First-principles data

Compound & Symmetry & Theory & Result \\
\hline
Cu$_2$HLi$_3$O$_{14}$P$_4$ & P$\bar{1}$ & r2SCAN+U & electrons per atom (filled shells, Cu 3d) 9.2; band centre from the valence band top (filled shells, Cu 3d) -3.14 eV; electrons per atom (filled shells, H 1s) 0.4; band centre from the valence band top (filled shells, H 1s) -7.56 eV; electrons per atom (filled shells, P 3p) 1.1; band centre from the valence band top (filled shells, P 3p) -5.29 eV \\
At$_4$Nb & C2/m & r2SCAN+rVV10 & electrons per atom (filled shells, Nb 4d) 4.1; band centre from the valence band top (filled shells, Nb 4d) -2.59 eV; electrons per atom (filled shells, At 6p) 5.1; band centre from the valence band top (filled shells, At 6p) -2.56 eV \\
BaIn$_5$Ir & P4/mmm & r²SCAN & electrons per atom (filled shells, In 5p) 2.0; band centre from the Fermi level (filled shells, In 5p) -2.72 eV \\
Pt$_4$Sn$_3$Y$_2$Zn & P$\bar{4}$m2 & r²SCAN & electrons per atom (filled shells, Sn 5s) 1.4; band centre from the Fermi level (filled shells, Sn 5s) -8.37 eV; electrons per atom (filled shells, Sn 5p) 3.0; band centre from the Fermi level (filled shells, Sn 5p) -3.69 eV \\
C10H11N3O5 & P-1 & r2SCAN+rVV10 & electrons per atom (filled shells, C 2p) 2.6; band centre from the valence band top (filled shells, C 2p) -4.61 eV; electrons per atom (filled shells, H 1s) 0.6; band centre from the valence band top (filled shells, H 1s) -5.66 eV; electrons per atom (filled shells, O 2p) 4.6; band centre from the valence band top (filled shells, O 2p) -3.30 eV \\
C5H8S2 & P21/c & r2SCAN+rVV10 & electrons per atom (filled shells, C 2p) 3.1; electrons per atom (filled shells, H 1s) 0.6; band centre from the valence band top (filled shells, H 1s) -5.61 eV; electrons per atom (filled shells, S 3p) 4.1; band centre from the valence band top (filled shells, S 3p) -2.29 eV \\
IrNb$_{14}$Ti & Cmmm & r²SCAN & electrons per atom (filled shells, Ti 3d) 2.8; band centre from the Fermi level (filled shells, Ti 3d) -1.31 eV; electrons per atom (filled shells, Nb 4d) 4.2; band centre from the Fermi level (filled shells, Nb 4d) -1.74 eV; electrons per atom (filled shells, Ir 5d) 7.8; band centre from the Fermi level (filled shells, Ir 5d) -3.49 eV \\
KNaS & Pnma & r²SCAN & electrons per atom (filled shells, K 3p) 6.0; band centre from the valence band top (filled shells, K 3p) -13.19 eV; electrons per atom (filled shells, S 3p) 5.4; band centre from the valence band top (filled shells, S 3p) -0.61 eV \\
MnNiRh$_2$ & P4/mmm & r²SCAN & electrons per atom (filled shells, Mn 3d) 5.5; band centre from the Fermi level (filled shells, Mn 3d) -2.78 eV; electrons per atom (filled shells, Ni 3d) 8.8; band centre from the Fermi level (filled shells, Ni 3d) -1.88 eV; electrons per atom (filled shells, Rh 4d) 8.3; band centre from the Fermi level (filled shells, Rh 4d) -2.85 eV \\
NiInZrS3 & P21/m & r²SCAN & electrons per atom (filled shells, S 3p) 4.6; band centre from the Fermi level (filled shells, S 3p) -3.89 eV \\
Sc2CrAuC & P4/mmm & r²SCAN & electrons per atom (filled shells, Sc 3d) 1.8; band centre from the Fermi level (filled shells, Sc 3d) -2.30 eV; electrons per atom (filled shells, Cr 3d) 4.9; band centre from the Fermi level (filled shells, Cr 3d) -2.18 eV; electrons per atom (filled shells, Au 5d) 9.6; band centre from the Fermi level (filled shells, Au 5d) -4.71 eV \\
CoKS$_3$V & P2$_1$/m & r²SCAN & electrons per atom (filled shells, K 3p) 6.0; band centre from the Fermi level (filled shells, K 3p) -14.33 eV; electrons per atom (filled shells, Co 3d) 7.6; band centre from the Fermi level (filled shells, Co 3d) -2.65 eV; electrons per atom (filled shells, V 3d) 3.7; band centre from the Fermi level (filled shells, V 3d) -2.49 eV \\
SrNiPdIn5 & Imm2 & r²SCAN & electrons per atom (filled shells, In 5p) 2.2; band centre from the Fermi level (filled shells, In 5p) -3.11 eV \\
GaGeNSc$_4$ & Cmcm & r²SCAN & electrons per atom (filled shells, Sc 3d) 1.7; band centre from the Fermi level (filled shells, Sc 3d) -2.43 eV; electrons per atom (filled shells, Ga 4s) 1.3; band centre from the Fermi level (filled shells, Ga 4s) -6.45 eV; electrons per atom (filled shells, Ga 4p) 2.8; band centre from the Fermi level (filled shells, Ga 4p) -1.64 eV \\
NiSe$_4$Th$_5$ & I4/m & r2SCAN+rVV10 & electrons per atom (filled shells, Se 4p) 4.2; band centre from the Fermi level (filled shells, Se 4p) -4.96 eV \\
Au$_2$Ca$_3$In & P4/mmm & r²SCAN & electrons per atom (filled shells, Au 5d) 9.8; band centre from the Fermi level (filled shells, Au 5d) -4.66 eV; electrons per atom (filled shells, In 5s) 1.5; band centre from the Fermi level (filled shells, In 5s) -5.05 eV; electrons per atom (filled shells, In 5p) 2.8; band centre from the Fermi level (filled shells, In 5p) -1.40 eV \\
La3RhSi3 & C2/m & r²SCAN & electrons per atom (filled shells, La 5d) 2.2; band centre from the Fermi level (filled shells, La 5d) -2.05 eV; electrons per atom (filled shells, La 4f) 0.2; band centre from the Fermi level (filled shells, La 4f) -1.62 eV; electrons per atom (filled shells, Rh 4d) 8.3; band centre from the Fermi level (filled shells, Rh 4d) -2.78 eV \\
F$_9$Mn$_2$Rb$_3$Sn & P$\bar{3}$m1 & r2SCAN+U & electrons per atom (filled shells, Sn 5p) 0.7; band centre from the valence band top (filled shells, Sn 5p) -5.67 eV; electrons per atom (filled shells, F 2p) 5.7; band centre from the valence band top (filled shells, F 2p) -4.64 eV \\
C$_{13}$H$_9$N$_3$O$_2$ & P2$_1$ & r2SCAN+rVV10 & electrons per atom (filled shells, N 2p) 2.7; band centre from the valence band top (filled shells, N 2p) -5.96 eV \\
vanadium antimonate & I4$_1$md & r²SCAN & electrons per atom (filled shells, O 2p) 5.0; band centre from the valence band top (filled shells, O 2p) -5.07 eV \\
PuS$_4$SrTl$_2$ & P2/m & r2SCAN+rVV10 & electrons per atom (filled shells, S 3p) 4.7; band centre from the valence band top (filled shells, S 3p) -2.27 eV \\
Fe3Ni & Pm-3n & r²SCAN & electrons per atom (filled shells, Fe 3d) 6.7; band centre from the Fermi level (filled shells, Fe 3d) -2.91 eV; electrons per atom (filled shells, Ni 3d) 8.8; band centre from the Fermi level (filled shells, Ni 3d) -2.69 eV \\
AuCaZn$_{11}$ & C2/m & r²SCAN & electrons per atom (filled shells, Au 5d) 9.8; band centre from the Fermi level (filled shells, Au 5d) -5.49 eV; electrons per atom (filled shells, Zn 3d) 10; band centre from the Fermi level (filled shells, Zn 3d) -7.72 eV \\
ordered Mg$_{2.5}$Zn$_{0.5}$In$_2$ & P4/mmm & r²SCAN & electrons per atom (filled shells, Zn 3d) 10; band centre from the Fermi level (filled shells, Zn 3d) -7.61 eV; electrons per atom (filled shells, In 5s) 1.4; band centre from the Fermi level (filled shells, In 5s) -5.45 eV; electrons per atom (filled shells, In 5p) 2.8; band centre from the Fermi level (filled shells, In 5p) -3.05 eV \\